{"formula": "wurtzite AlN", "sg": "P63mc, no. 186", "case": "Co_Al, 1×10^20 uncharged defects per cm³, each with 4 unpaired electrons, mean over directions", "xc": "r2SCAN + T-matrix and Boltzmann transport", "remark": "this method missed its lab check; leaves out scattering by the defect's spin or reorientation", "lattice thermal conductivity at 300 K (with only the defect's mass change) [W/(m K)]": 219, "lattice thermal conductivity at 300 K (with only the defect's force-constant change) [W/(m K)]": 252}
{"formula": "gaseous WH2F2", "case": "name: difluorodihydridotungsten", "xc": "binary-encounter-Bethe (BEB) theory on Hartree-Fock orbitals with an ωB97M-V threshold", "remark": "not checked against measurements; Hartree-Fock's electronic state may differ from DFT's; a ground state's spin is unsure", "peak total electron-impact ionization cross section [Å²]": 7.03, "electron energy at the peak of the ionization cross section [eV]": 92}
{"formula": "Cu2LiGe", "sg": "Fm-3m, no. 225", "xc": "DFT (PBEsol)", "remark": "not checked against measurements", "ballistic conductance per area (across the (001) plane) [×10¹⁵ S/m²]": 0.825, "ballistic conductance per area (across the (110) plane) [×10¹⁵ S/m²]": 0.802, "ballistic conductance per area (across the (111) plane) [×10¹⁵ S/m²]": 0.816, "ballistic conductance per area (mean over all planes) [×10¹⁵ S/m²]": 0.813}
{"formula": "the gas-phase dissociative electron attachment e⁻ + LaFCl2 → LaFCl⁻ + Cl", "xc": "B2GP-PLYP-D3(BJ)//ωB97X-D3(BJ)", "remark": "not checked against measurements", "thermochemical threshold energy at 0 K [eV]": 4.16}
{"formula": "a-InGaZnO4 obtained at a quenching rate of 3 K ps⁻¹", "case": "O atom (bonded to 2 In and 1 Ga; to 2 In, 1 Ga and 1 Zn without the defect; 2.77 Å from the defect) at an O vacancy (charge +2; the missing O was bonded to 3 In; nearest metals In at 1.9 Å, In at 2.3 Å, In at 2.3 Å, Ga at 3.0 Å and Ga at 3.5 Å)", "xc": "HSE06 on r2SCAN geometries", "remark": "such values missed their lab check; a learned potential made the glass", "quadrupole coupling C_Q of ¹⁷O [MHz]": 4.21}
{"formula": "O-deficient, Ca-doped monoclinic HfO2 (P21/c), 3.12% of cation sites holding Ca and 1.56% of O sites empty for charge neutrality", "case": "film constrained in plane to the (111) net of the polar phase, biaxially strained by +1%, own lowest-energy orientation, alloy modeled by one Hf31CaO63 SQS", "xc": "DFT-LDA", "remark": "not checked against measurements", "computed band gap (counting any defect levels) [eV]": 3.57}
{"formula": "amorphous In-Zn-O with In:Zn = 1:3", "case": "O atom (bonded to 4 Zn; 3.43 Å from the defect) at an O vacancy holding one H (charge +1; as H on metal; the missing O was bonded to 1 In and 3 Zn; nearest metals Zn at 1.9 Å, In at 2.1 Å, Zn at 2.3 Å, Zn at 2.8 Å and Zn at 3.2 Å)", "xc": "HSE06 on r2SCAN geometries", "remark": "such values missed their lab check; a learned potential made the glass", "quadrupole coupling C_Q of ¹⁷O [MHz]": -1.82}
{"formula": "gas-phase dissociative electron attachment e⁻ + MoCl5(OMe2) → MoCl4(OMe2) + Cl⁻", "xc": "PBE0-D3(BJ)//ωB97X-D3(BJ)", "remark": "not checked against measurements", "thermochemical threshold energy at 0 K [eV]": -1.73}
{"formula": "beta-Si3N4", "case": "Mn_Si, charge -2, spin 5/2, about Cs symmetry, nucleus: Si with 4 N at 1.64 to 1.75 Å, 2.94 Å from the atom with the most spin, mean of 3 alike", "xc": "hybrid DFT (HSE06)", "net spin on the atom (in its Voronoi cell) [electrons]": 0.016, "net s spin on the atom (in its PAW sphere) [electrons]": 0.002, "net p spin on the atom (in its PAW sphere) [electrons]": 0.004, "net d spin on the atom (in its PAW sphere) [electrons]": 0.004}
{"formula": "the gas-phase reaction YBr → Y + Br", "xc": "a collision-limit estimate on ωB97M-V//PBE0-D3(BJ)", "remark": "not checked against measurements", "log10 of an upper bound on the high-pressure rate constant in s⁻¹ (200 °C)": -32.6, "log10 of an upper bound on the high-pressure rate constant in s⁻¹ (300 °C)": -24.3, "log10 of an upper bound on the high-pressure rate constant in s⁻¹ (400 °C)": -18.5}
{"formula": "EtSH adsorbed on Si(100)-(2×1), with one OH and one H on each dimer, and every OH on the same side of the row", "case": "coverage 0.85 per nm², intact", "xc": "CCSD(T)-corrected RPA+rSE//r2SCAN+rVV10", "remark": "not checked against measurements", "adsorption energy (negative if bound) [eV]": -0.50}
{"formula": "AlMe2Cl adsorbed on fluorinated α-Al2O3(0001), with 5.1 terminal F and 5.1 bridging F per nm²", "case": "molecular adsorption, coverage 0.73 nm⁻²", "xc": "r2SCAN+rVV10", "remark": "not checked against measurements", "adsorption energy (against half a free [AlMe2Cl]2 molecule) [eV]": -1.05}
{"formula": "polar orthorhombic (Pca21) Hf0.5Zr0.5O2 with Gd on 6.25% of the cation sites and compensating vacancies on 1.56% of the O sites", "case": "(001) film at +1% biaxial strain, one quasi-random Hf15Zr15Gd2O63 cell, uniform polarization reversal with the polar and spacer layers swapping roles", "xc": "DFT-LDA", "remark": "the same calculation in r2SCAN+rVV10 missed its lab check; real films switch at far lower fields", "intrinsic coercive field from the path's steepest slope (forward) [MV/cm]": 18.2, "intrinsic coercive field from the path's steepest slope (backward) [MV/cm]": 24.7}
{"formula": "AlP", "sg": "F-43m, no. 216", "case": "Se_P at the (111) intrinsic stacking fault, +1 charge state, referenced to the corresponding bulk site on the energetically favored side of the polar fault", "xc": "HSE06 on r2SCAN geometries (VASP)", "remark": "not checked against measurements; uncertain by about 0.005 eV from the potential step across the fault", "site energy (0.4 Å from the fault's middle towards the anion face, in hexagonal stacking) [eV]": 0.044, "site energy (2.8 Å from the fault's middle towards the cation face, in hexagonal stacking) [eV]": 0.005, "site energy (5.9 Å from the fault's middle towards the cation face, in cubic stacking) [eV]": -0.005}
{"formula": "TaCl3* on the N-terminated ε-TaN(10-11) surface", "xc": "detailed balance with unit sticking on optB88-vdW//rev-vdW-DF2", "remark": "the same calculation in rev-vdW-DF2 missed its lab check on binding energies", "log10 of the desorption rate constant in s⁻¹ (200 °C)": -42.5, "log10 of the desorption rate constant in s⁻¹ (300 °C)": -32.1, "log10 of the desorption rate constant in s⁻¹ (400 °C)": -24.8}
{"formula": "O_i in a-Ga-Zn-O (Ga:Zn = 1:5)", "case": "at the position where it settles into a peroxide moiety at charge 0, one O bridging Zn atoms at 2.03 and 2.04 Å, the other bridging Zn atoms at 1.90 and 2.16 Å", "xc": "HISS", "remark": "a learned potential made the glass; not checked against measurements, and a related check on crystals missed; a single hole may be bound too weakly; one site in one model", "effective correlation energy U [eV]": -0.11}
{"formula": "hafnon (HfSiO4)", "case": "Si_Hf, charge +1, spin 1/2, about C1 symmetry, nucleus: Si with 4 O at 1.57 to 1.67 Å, 1.67 Å from the atom with the most spin", "xc": "PBEsol on HSE06 geometries", "remark": "a lower, rearranged state exists; the isotropic part lacks core polarization", "isotropic ²⁹Si hyperfine coupling a [MHz]": 24.2, "axial ²⁹Si hyperfine coupling b (A∥ = a + 2b) [MHz]": -0.56}
{"formula": "O_Al in RuAl(110) (Al/Ru-terminated, site depth 2.1 Å)", "case": "O displaced from the lattice site after relaxation", "xc": "BEEF-vdW on rescaled rev-vdW-DF2 geometries", "remark": "the same calculation in rev-vdW-DF2 missed its lab check on pure metals", "substitution energy (O taken from gaseous H2O minus H2, Al returned to solid Al) [eV]": 4.67, "segregation energy (from the like site 4.2 Å deep, negative if this site is favored) [eV]": -0.08}
{"formula": "10-cation-layer free-standing (110) slab of NaCl-type MgO (Fm-3m)", "case": "(2×2) cell, 3 H2O(ads)/50 Å² on each side", "xc": "r2SCAN+rVV10", "remark": "not checked against measurements; sensitive to the arrangement of H", "mean bond length of OH bound to 4 cations (at the face with the higher vacuum level) [Å]": 2.09, "mean Bader charge of OH bound to 4 cations (at the face with the higher vacuum level) [e]": -0.87}
{"formula": "one Cr atom on suspended single-layer 1H-WSe2 with one O substituting for Se on the upper side", "xc": "rev-vdW-DF2 on r2SCAN+rVV10 geometries", "remark": "not checked against measurements; assumes that the spin changes freely", "barrier to pass through the sheet from where it lands (from above) [eV]": 1.71, "barrier to pass through the sheet from where it lands (from below) [eV]": 1.49}
{"formula": "ZrO2 in the amorphous state", "case": "reaction Zr-O + H2 → Zr-H + H-O of one molecule with one Zr-O bond, lowest among the bonds of this kind examined", "xc": "r2SCAN on r2SCAN+rVV10 geometries", "remark": "barely checked against measurements; a learned potential made the glass; probably about 0.2 eV too low, to judge by coupled cluster on molecules; the search is unsure in glasses with a metal; the attacked bond doesn't fully break; a higher saddle may lie on the way", "transition-state energy (relative to the free gas and the empty glass) [eV]": 0.99}
{"formula": "Nb", "sg": "Im-3m, no. 229", "case": "freestanding [100]-oriented nanowire, 0.79 nm in diameter,, 9-atom repeat unit, axial transport at 300 K, atomic-sphere projection", "xc": "DFT (r2SCAN)", "remark": "magnetic here, unlike the bulk, perhaps spuriously; functionals differ widely on its moments; another spin state competes; the k-mesh may miscount a channel", "share of the ballistic conductance (on the undercoordinated atoms) [%]": 95.0}
{"formula": "a 5-layer stack of GaSe in AbbA BccB CaaC AbbA BccB stacking", "case": "sites lettered from the bottom, anions in capitals", "xc": "rev-vdW-DF2", "remark": "not checked against measurements", "spacing between the facing atomic planes of layers 1 and 2 (from the bottom) [Å]": 3.219, "spacing between the facing atomic planes of layers 2 and 3 (from the bottom) [Å]": 3.214, "spacing between the facing atomic planes of layers 3 and 4 (from the bottom) [Å]": 3.213, "spacing between the facing atomic planes of layers 4 and 5 (from the bottom) [Å]": 3.219}
{"formula": "zircon (ZrSiO4)", "case": "v_Zr, charge -3, spin 1/2, about Cs symmetry, nucleus: O with 1 Si at 1.61 Å and 2 Zr at 2.15 to 2.30 Å, 2.73 Å from the atom with the most spin, mean of 2 alike", "xc": "r2SCAN on HSE06 geometries", "remark": "this charge is never the stable one; the state is in doubt", "quadrupole coupling eQVzz/h of ¹⁷O [MHz]": -2.47, "net spin on the atom (in its Voronoi cell) [electrons]": 0.030}